* the aqueous cleavage of the Si-N bond of Si(NH2)3-NH2 (a cluster model of silicon nitride) by NH2OH (by its O), 3 further explicit waters, etchant at 1 mol/L, associative path: LC-ωPBE-D3(BJ)/SMD//B3LYP-D4 (remark: this method missed its lab check; the change with temperature is unreliable; ωB97M-V's Si-N barriers are far below those from measured etch rates) log10 of the reaction rate per bond in 1/s from the Eyring equation at 80 °C with 1 M etchant 2.3
* aqueous cleavage of the B-O bond of B(OH)2-OPO(OH)2 (a cluster model of borophosphosilicate glass) by F⁻, 3 further explicit waters, etchant at 1 mol/L, associative path: r²SCAN-D4/SMD//B3LYP-D4 (remark: this method missed its lab check; the change with temperature is unreliable) log10 of the reaction rate per bond in 1/s from the Eyring equation at 80 °C with 1 M etchant 7.9
* the aqueous cleavage of the B-O bond of B(OH)2-OSi(OH)3 (a cluster model of borosilicate glass) by H2SO4, 3 further explicit waters, etchant at 1 mol/L, its parts already together, associative path: ωB97M-V/C-PCM//B3LYP-D4 (remark: this method missed its lab check; the change with temperature is unreliable) log₁₀(k<sub>TST</sub>/s⁻¹) per bond (80 °C, [preassociated etchant] = 1 M) 2.2, log₁₀(k<sub>TST</sub>/s⁻¹) per bond (160 °C, [preassociated etchant] = 1 M) 2.1
* H<sub>3</sub>PO<sub>4</sub>-mediated Si–O bond hydrolysis in SiF<sub>3</sub>–OSiH<sub>3</sub> (SiO<sub>2</sub> cluster model) in water, 3 further explicit waters, etchant at 1 mol/L, associative path: LC-ωPBE-D3(BJ)/SMD//B3LYP-D4 (remark: this method missed its lab check; the change with temperature is unreliable) log10 of the reaction rate per bond in 1/s from the Eyring equation at 80 °C with 1 M etchant 3.8, log10 of the reaction rate per bond in 1/s from the Eyring equation at 160 °C with 1 M etchant 3.6
* aqueous cleavage of the Al-O bond of [C2H8AlO8]⁺ (SMILES O=C1[O][Al+:1](<-[OH2])(<-[OH2])(<-[OH2])(<-[OH2:2])[O]C1=O, between its mapped atoms) by water, 3 further explicit waters, in pure water, water exchange: PBE0-D3(BJ)/SMD//B3LYP-D4 (remark: this method missed its lab check; the change with temperature is unreliable; ωB97M-V's barriers on metals are below measured ones) base-10 logarithm of the per-bond Eyring rate (s⁻¹) in neat water at 80 °C 8.2, base-10 logarithm of the per-bond Eyring rate (s⁻¹) in neat water at 160 °C 9.1
* aqueous cleavage of the Si-O bond of Si(OSi(OH)3)2(OH)-OSi(OH)3 (a cluster model of SiO2) by HF2⁻, 3 further explicit waters, etchant at 1 mol/L, associative path: ωB97M-V/C-PCM//B3LYP-D4 (remark: this method missed its lab check; the change with temperature is unreliable) log10 of the reaction rate per bond in 1/s from the Eyring equation at 80 °C with 1 M etchant 4.1
* Ge–O bond cleavage in Ge(OH)<sub>2</sub>F-OSiH<sub>3</sub> (a cluster model of SiGe oxide) by HF in aqueous solution, 3 further explicit waters, etchant at 1 mol/L, associative path: LC-ωPBE-D3(BJ)/SMD//B3LYP-D4 (remark: this method missed its lab check; the change with temperature is unreliable) log10 of the reaction rate per bond in 1/s from the Eyring equation at 80 °C with 1 M etchant 6.1
* aqueous cleavage of the Ge-Si bond of Ge(OSiH3)(SiH3)2-SiH3 (a cluster model of SiGe under its native oxide) by HF, 3 further explicit waters, etchant at 1 mol/L, direct path with no adduct: PBE0-D3(BJ)/SMD//B3LYP-D4 (remark: this method missed its lab check; the change with temperature is unreliable; ωB97M-V's barriers for Ge and SiGe are far above those from measured etch rates) log10 of the reaction rate per bond in 1/s from the Eyring equation at 80 °C with 1 M etchant -11.4
* wet-etch step in which aqueous F⁻ with NH<sub>4</sub>⁺ cleaves the Si-Si bond of Si(SiH<sub>3</sub>)<sub>2</sub>(OH)-SiH<sub>3</sub> (cluster model of Si), 3 further explicit waters, etchant at 1 mol/L, its parts already together, associative path: LC-ωPBE-D3(BJ)/SMD//B3LYP-D4 (remark: this method missed its lab check; the change with temperature is unreliable) log₁₀(k<sub>TST</sub>/s⁻¹) per bond (80 °C, [preassociated etchant] = 1 M) -1.6
* aqueous cleavage of the Si-O bond of Si(OH)3-OAl(OH)3⁻ (a cluster model of a silicate of Al) by HF2⁻, 3 further explicit waters, etchant at 1 mol/L, associative path: PBE0-D3(BJ)/SMD//B3LYP-D4 (remark: this method missed its lab check; the change with temperature is unreliable; continuum solvation is poor at so high a charge; the metal has fewer neighbors than in many solids, so may react far more easily than its film; the metal may hold too few waters; forms with a further bridge, which can be much lower, were left out) log10 of the reaction rate per bond in 1/s from the Eyring equation at 80 °C with 1 M etchant 2.2
* HF-mediated Ga–O bond scission in the Ga<sub>2</sub>O<sub>3</sub> model cluster Ga(OH)F(H<sub>2</sub>O)-OGa(OH)<sub>2</sub>(H<sub>2</sub>O) in water, 3 further explicit waters, etchant at 1 mol/L, a path on which the metal first binds the new group: PBE0-D3(BJ)/SMD//B3LYP-D4 (remark: this method missed its lab check; the change with temperature is unreliable; the metal has fewer neighbors than in many solids, so may react far more easily than its film; the metal may hold too few waters; ωB97M-V's barriers on metals are below measured ones; forms with a further bridge, which can be much lower, were left out) log10 of the reaction rate per bond in 1/s from the Eyring equation at 80 °C with 1 M etchant 7.8
* B–O bond scission by F⁻(aq) in the B(OH)<sub>2</sub>–OSi(OH)<sub>3</sub> cluster model of borosilicate glass, 3 further explicit waters, etchant at 1 mol/L, associative path: DLPNO-CCSD(T)/CBS//B3LYP-D4 plus ωB97M-V/SMD solvation (remark: this method missed its lab check; the change with temperature is unreliable) log10 of the reaction rate per bond in 1/s from the Eyring equation at 80 °C with 1 M etchant 1.0
* HF<sub>2</sub>⁻ pathway for Si–N cleavage of the SiO_xN_y model cluster Si(OSiH<sub>3</sub>)<sub>2</sub>(OH)-NHSiH<sub>3</sub> in water, 3 further explicit waters, etchant at 1 mol/L, associative path: ωB97M-V/C-PCM//B3LYP-D4 (remark: this method missed its lab check; the change with temperature is unreliable; a lower path may exist; ωB97M-V's Si-N barriers are far below those from measured etch rates) log10 of the reaction rate per bond in 1/s from the Eyring equation at 80 °C with 1 M etchant 1.7
* the aqueous cleavage of the Ge-H bond of GeH(GeH3)2-H (a cluster model of germanium) by water, 1 further explicit water, in pure water, direct path with no adduct: PBE0-D3(BJ)/SMD//B3LYP-D4 (remark: this method missed its lab check; the change with temperature is unreliable; ωB97M-V's barriers for Ge and SiGe are far above those from measured etch rates) base-10 logarithm of the per-bond Eyring rate (s⁻¹) in neat water at 80 °C -18.6, base-10 logarithm of the per-bond Eyring rate (s⁻¹) in neat water at 160 °C -14.0
* breaking of the Sn-O bond by HCl(aq) in tin silicate modeled as the cluster Sn(OH)<sub>3</sub>-OSi(OH)<sub>3</sub>, 3 further explicit waters, etchant at 1 mol/L, its parts already together, a path on which the metal first binds the new group: ωB97M-V/C-PCM//B3LYP-D4 (remark: this method missed its lab check; the change with temperature is unreliable; the metal has fewer neighbors than in many solids, so may react far more easily than its film; the metal may hold too few waters; ωB97M-V's barriers on metals are below measured ones; forms with a further bridge, which can be much lower, were left out) log₁₀(k<sub>TST</sub>/s⁻¹) per bond (80 °C, [preassociated etchant] = 1 M) 4.0
* wet-etch reaction in which aqueous OH⁻ breaks the Si-Si bond of silicon modeled as a Si(OH)<sub>2</sub>F-SiH<sub>3</sub> cluster, 3 further explicit waters, etchant at 1 mol/L, associative path: PBE0-D3(BJ)/SMD//B3LYP-D4 (remark: this method missed its lab check; the change with temperature is unreliable) log10 of the reaction rate per bond in 1/s from the Eyring equation at 80 °C with 1 M etchant 5.2
* Si–Ge bond cleavage in SiH<sub>2</sub>(GeH<sub>3</sub>)-GeH<sub>3</sub> (a cluster model of SiGe) by OH⁻ in aqueous solution, 3 further explicit waters, etchant at 1 mol/L, associative path: ωB97M-V/C-PCM//B3LYP-D4 (remark: this method missed its lab check; the change with temperature is unreliable; ωB97M-V's barriers for Ge and SiGe are far above those from measured etch rates) log10 of the reaction rate per bond in 1/s from the Eyring equation at 80 °C with 1 M etchant 4.8
* aqueous-phase scission of the Si-O linkage by F⁻ in the Si(CH<sub>3</sub>)(OH)<sub>2</sub>-OH cluster representing a low-κ organosilicate dielectric, 3 further explicit waters, etchant at 1 mol/L, associative path: r²SCAN-D4/SMD//B3LYP-D4 (remark: this method missed its lab check; the change with temperature is unreliable) log10 of the reaction rate per bond in 1/s from the Eyring equation at 80 °C with 1 M etchant 0.1
* aqueous-phase hydrolysis of the Ti-O linkage by H<sub>3</sub>O⁺ in the TiF<sub>3</sub>-OTi(OH)<sub>3</sub> cluster representing TiO<sub>2</sub>, 3 further explicit waters, etchant at 1 mol/L, hydrolysis: LC-ωPBE-D3(BJ)/SMD//B3LYP-D4 (remark: this method missed its lab check; the change with temperature is unreliable; probably too high, as the hydronium must stay beside the bond; the metal has fewer neighbors than in many solids, so may react far more easily than its film; the metal may hold too few waters; ωB97M-V's barriers on metals are below measured ones; forms with a further bridge, which can be much lower, were left out) log10 of the reaction rate per bond in 1/s from the Eyring equation at 80 °C with 1 M etchant 4.2, log10 of the reaction rate per bond in 1/s from the Eyring equation at 160 °C with 1 M etchant 3.8
* aqueous oxidation of the Si-Si bond of SiH2(OH)-SiH2PH2 (a cluster model of phosphorus-doped silicon) by H2O2, 3 further explicit waters, etchant at 1 mol/L, multistep oxidation: ωB97M-V/C-PCM//B3LYP-D4 (remark: this method missed its lab check; the change with temperature is unreliable) log10 of the reaction rate per bond in 1/s from the Eyring equation at 80 °C with 1 M etchant -1.8
* aqueous oxidation of the Si-Si bond of SiH3-SiH3 (a cluster model of silicon) by peracetic acid, 3 further explicit waters, etchant at 1 mol/L, one-step oxidation: PBE0-D3(BJ)/SMD//B3LYP-D4 (remark: this method missed its lab check; the change with temperature is unreliable) log10 of the reaction rate per bond in 1/s from the Eyring equation at 80 °C with 1 M etchant -3.9
* scission of the Al-N bond in [Al(OH)<sub>3</sub>-NH<sub>2</sub>]⁻ (a model cluster for AlN in alkaline media) by OH⁻ in aqueous solution, 3 further explicit waters, etchant at 1 mol/L, hydrolysis: DLPNO-CCSD(T)/CBS//B3LYP-D4 plus ωB97M-V/SMD solvation (remark: this method missed its lab check; the change with temperature is unreliable; continuum solvation is poor at so high a charge; the metal has fewer neighbors than in many solids, so may react far more easily than its film; the metal may hold too few waters; ωB97M-V's barriers on metals are below measured ones) log10 of the reaction rate per bond in 1/s from the Eyring equation at 80 °C with 1 M etchant 11.2
* aqueous-phase scission of the Si-O linkage by F⁻ in the Si(CH<sub>3</sub>)<sub>2</sub>(OH)-OH cluster representing a low-κ organosilicate dielectric, 3 further explicit waters, etchant at 1 mol/L, associative path: DLPNO-CCSD(T)/CBS//B3LYP-D4 plus ωB97M-V/SMD solvation (remark: this method missed its lab check; the change with temperature is unreliable) log10 of the reaction rate per bond in 1/s from the Eyring equation at 80 °C with 1 M etchant -3.8
* the aqueous cleavage of the Si-Si bond of SiH3-SiH3 (a cluster model of silicon) by OH⁻, 3 further explicit waters, etchant at 1 mol/L, associative path: r²SCAN-D4/SMD//B3LYP-D4 (remark: this method missed its lab check; the change with temperature is unreliable) log10 of the reaction rate per bond in 1/s from the Eyring equation at 80 °C with 1 M etchant 4.1
* aqueous cleavage of the Ge-N bond of Ge(OH)3-NHGeH3 (a cluster model of germanium oxynitride) by HF with H3O⁺, 3 further explicit waters, etchant at 1 mol/L, its parts already together, associative path: LC-ωPBE-D3(BJ)/SMD//B3LYP-D4 (remark: this method missed its lab check; the change with temperature is unreliable) log₁₀(k<sub>TST</sub>/s⁻¹) per bond (80 °C, [preassociated etchant] = 1 M) 4.2
* silicon–bromine bond scission in SiH<sub>3</sub>-Br on reaction with OH⁻ under aqueous conditions, 3 further explicit waters, etchant at 1 mol/L, direct path with no adduct: PBE0-D3(BJ)/SMD//B3LYP-D4 (remark: this method missed its lab check; the change with temperature is unreliable; rough, as its top isn't a saddle) log10 of the reaction rate per bond in 1/s from the Eyring equation at 80 °C with 1 M etchant 7.1
* the aqueous cleavage of the Si-O bond of Si(OH)2-O in the ring Si(OH)2O(Si(OH)2O)3 (a cluster model of SiO2) by HF2⁻, 3 further explicit waters, etchant at 1 mol/L, associative path: ωB97M-V/C-PCM//B3LYP-D4 (remark: this method missed its lab check; the change with temperature is unreliable) log10 of the reaction rate per bond in 1/s from the Eyring equation at 80 °C with 1 M etchant 5.8
* bond-cleaving attack of HF, accompanied by AcOH, on the Si–N bond of the Si3N4 cluster model Si(NHSiH<sub>3</sub>)<sub>2</sub>F-NHSiH<sub>3</sub> in water, 3 further explicit waters, etchant at 1 mol/L, its parts already together, associative path: r²SCAN-D4/SMD//B3LYP-D4 (remark: this method missed its lab check; the change with temperature is unreliable; ωB97M-V's Si-N barriers are far below those from measured etch rates) log₁₀(k<sub>TST</sub>/s⁻¹) per bond (80 °C, [preassociated etchant] = 1 M) 5.7
* HF-induced Si–C bond scission in Si(OSiH<sub>3</sub>)(OH)<sub>2</sub>–CH<sub>3</sub> (low-k OSG cluster model) in water, 3 further explicit waters, etchant at 1 mol/L, associative path: DLPNO-CCSD(T)/CBS//B3LYP-D4 plus ωB97M-V/SMD solvation (remark: this method missed its lab check; the change with temperature is unreliable) log10 of the reaction rate per bond in 1/s from the Eyring equation at 80 °C with 1 M etchant -14.2
* the aqueous cleavage of the Si-Si bond of SiH2(OH)-SiH2BH3⁻ (a cluster model of boron-doped silicon) by HF, 3 further explicit waters, etchant at 1 mol/L, associative path: r²SCAN-D4/SMD//B3LYP-D4 (remark: this method missed its lab check; the change with temperature is unreliable) log10 of the reaction rate per bond in 1/s from the Eyring equation at 80 °C with 1 M etchant -6.5
* aqueous cleavage of the In-O bond of In(OH)2(H2O)-OSn(OH)3 (a cluster model of an oxide of In, Ga, Zn or Sn, such as IGZO or ITO) by water, 3 further explicit waters, in pure water, hydrolysis: ωB97M-V/C-PCM//B3LYP-D4 (remark: this method missed its lab check; the change with temperature is unreliable; the metal has fewer neighbors than in many solids, so may react far more easily than its film; the metal may hold too few waters; ωB97M-V's barriers on metals are below measured ones; forms with a further bridge, which can be much lower, were left out) base-10 logarithm of the per-bond Eyring rate (s⁻¹) in neat water at 80 °C 5.4, base-10 logarithm of the per-bond Eyring rate (s⁻¹) in neat water at 160 °C 6.6
* Si nitride Si-N bond cleavage by H<sub>2</sub>F<sub>3</sub>⁻ (Si(OH)<sub>3</sub>-NHSiH<sub>3</sub> cluster, aqueous phase), 3 further explicit waters, etchant at 1 mol/L, associative path: ωB97M-V/C-PCM//B3LYP-D4 (remark: this method missed its lab check; the change with temperature is unreliable; ωB97M-V's Si-N barriers are far below those from measured etch rates) log10 of the reaction rate per bond in 1/s from the Eyring equation at 80 °C with 1 M etchant 2.3